First-principles data

formula, symmetry, system, functional, remark, result
amorphous oxide with a metal composition of In:Ga:Zn = 1:3:6, -, "17 O atoms (those within 4 Å of the defect) at an O vacancy holding two H (charge 0; as two H on metals; the missing O was bonded to 1 Ga and 3 Zn; nearest metals Zn at 2.0 Å, Zn at 2.1 Å, Ga at 2.6 Å, Zn at 2.8 Å and Zn at 3.3 Å)", DFT-r2SCAN, not checked against measurements; a learned potential made the glass, mean initial-state ΔEB(O 1s) relative to the same atoms with no defect 0.00 eV
hexagonal La2O3, P-3m1, "N on O's site next to a vacancy of O, in its lowest form at each charge", DFT-HSE06, not checked against measurements, "relaxation volume for q = -1, EF at the VBM 10.6 Å3; relaxation volume in charge state -1 with the Fermi level at the conduction band minimum 9.8 Å3; rate of change of the formation energy with equibiaxial tensile strain in (001), charge -1, Fermi level at the top of the valence band -131 meV/%; linear coefficient of E_f(ε) for uniaxial stress in the [100] direction, ε > 0 in tension, charge state -1, εF at the VBM -22 meV/%"
gaseous InMe3(PH3)⁻, -, "doublet, in loosely held pieces, anion of: trimethyl(phosphine)indium", ωB97X-D3(BJ), -, ZPVE 3.524 eV
"CH3NHCH adsorption on Ni-terminated δ-Ni2Si(100), axes ordered b < a < c", -, -, r²SCAN+rVV10//rev-vdW-DF2, the same calculation in rev-vdW-DF2 missed its lab check, "formation energy E_f with respect to gaseous CH4, NH3 and H2 1.90 eV"
gas-phase dissociative electron attachment e⁻ + CF3CF2CHF2 → n-C3F7⁻ + H, -, "parent molecule: 1,1,1,2,2,3,3-heptafluoropropane", PBE0-D3(BJ)//ωB97X-D3(BJ), not checked against measurements, thermochemical threshold Eth(0 K) 2.41 eV
aqueous-phase process H3PO4 + Si(OH)3(NHSiH3) → SiH3(NH2) + Si(OH)3(OP(O)(OH)2), -, "1 molar in pure water, molecules treated as undissociated, explicit solvent omitted", PBE0-D3(BJ)/SMD//B3LYP-D4, checked against only a few measurements, ΔG_rxn at 25 °C -28.2 kJ/mol
"loss of one H atom from adsorbed HCOOH to the Rh(111) surface, leaving COOH* and H*, at a CH2CHCH2 precoverage of 3.0 per nm²", -, 1.01 nm² surface supercell, RPBE//rev-vdW-DF2, any barrier to entering the layer is left out, apparent activation energy relative to the gas-phase reactant 0.92 eV
Fe_Ga + H near the interface of amorphous Al2O3 on amorphous InGaZnO4, -, 2.3 Å into the a-InGaZnO4 from interface 1, DFT-HSE06, one site in one model; one charge is only metastable; the glass itself may hold the carrier; this method missed its lab check, +1/0 trap level above the valence band edge of amorphous InGaZnO4 3.02 eV
gaseous Hthd, -, "name: 2,2,6,6-tetramethyl-3,5-heptanedione (enol)", ωB97M-V//ωB97X-D3(BJ), more diffuse functions might bind the anion more; the ion is at best metastable; a dipole-bound anion wouldn't show in this basis, electron affinity (adiabatic) 0.00 eV
"CaTiO3 (perovskite, 8 f.u. cell, 6 Hf in place of Ti)", -, "1 SQS cell, stress = 0", DFT-PBEsol, not checked against measurements, E_form from 0.25 perovskite-type CaTiO3 and 0.75 perovskite-type CaHfO3 49.5 meV per formula unit
dimerized Si(100)-(2×1) with one terminal Si-H bond per dimer atom, -, "etch step (*Si)2(*SiH)SiF + HF(g) + H2O(g) → (*Si)(*SiH)SiF2 + *SiH + H2O(g) (HF breaking the Si-Si back bond, with H2O as the proton's relay; biaxially strained by +2%), 1.23 nm² supercell", r²SCAN+rVV10, this method missed its lab check on barriers; a higher saddle may lie on the way; the saddle covers only part of the step, Ea (from the adsorbed state) 1.17 eV; transition-state energy relative to the separated reactants 0.22 eV; E(TS) − E(adsorbed products) 1.57 eV
rearranged form of amorphous Ta2O5 with OH, -, surface unit cell of 1.27 nm², r²SCAN+rVV10, one patch of a glass that a learned potential made, E_HOMO of the slab's top half (vs. vacuum level) -6.99 eV; CBM of the slab's upper half vs. vacuum -3.06 eV
non-crystalline InGaZnO4 formed by cooling at 3 kelvin per picosecond, -, "Ga atom (neighbours O at 1.82, 1.82 and 1.89 Å; nearest metal In at 2.81 Å; 1.9 Å from the defect) with the most spin in its sphere at an O vacancy holding one H (charge 0; as H on metal; the missing O was bonded to 2 In, 1 Ga and 1 Zn; nearest metals Zn at 1.9 Å, Ga at 1.9 Å, In at 2.0 Å, In at 2.4 Å and Zn at 3.2 Å)", HSE06 on r²SCAN geometries, not checked against measurements; a learned potential made the glass; it may ionize in a larger cell; this method's Ga and In couplings were 30 to 70% too small in two measured radicals; the isotropic part lacks core polarization; this form is never the stable one in HSE06, a_iso for ⁶⁹Ga 1251 MHz; ⁶⁹Ga principal hyperfine coupling (smallest in magnitude) 1187 MHz; principal value of A(⁶⁹Ga) with the second-largest magnitude 1189 MHz; largest-magnitude principal component of the gallium-69 hyperfine interaction 1377 MHz
clean (0001) surface of ruthenium, -, "HfCl4 adsorbed, 1.01 nm² surface unit cell, gas-phase pressure of 10 Pa", transition-state theory on r²SCAN+rVV10, -, "log10 θ_mol,eq (fractional, non-reactive) at 250 °C 0.0"
perovskite SrTiO3 with 4 Ca for Sr in 8 formula units, -, "one quasi-random cell, (110) film at 0% biaxial strain, space group Pm", r²SCAN+rVV10, not checked against measurements; for one orientation of the dopants, O-projected weight of the valence band edge 0.98; Ti-projected weight of the conduction band edge 0.94
N + Pt system (two neutral atoms in free space), -, "most stable electronic state found, E = 0 for the dissociated atoms", scalar-relativistic CCSD(T), not checked against measurements, two-body interaction energy at 0.2 Å separation 8550.1 eV; two-body interaction energy at 0.25 Å separation 5271.2 eV; two-body interaction energy at 0.3 Å separation 3436.7 eV; two-body interaction energy at 0.35 Å separation 2303.6 eV; two-body interaction energy at 0.4 Å separation 1595.4 eV; two-body interaction energy at 0.45 Å separation 1139.9 eV